Computed values

orthorhombic Sr2Cu3O5 (Cmmm)
functional: r2SCAN
distance from Cu to its farthest first-shell neighbor: 1.964 Å

orthorhombic NiAgCu12Ge2 (Imm2)
functional: r2SCAN
distance from Cu to its farthest first-shell neighbor: 2.673 Å

orthorhombic Ir3Fe3Cu2 (Cmmm), ε_biax = -1.2% in the (001) plane
functional: PBEsol
distance from Cu to its farthest first-shell neighbor: 2.648 Å
strain perpendicular to the (001) plane: 1.367 %

monoclinic Rh3PtCu4 (P2/m), P = 8 GPa
functional: r2SCAN
distance from Cu to its farthest first-shell neighbor: 2.671 Å
volume strain εV: -3.386 %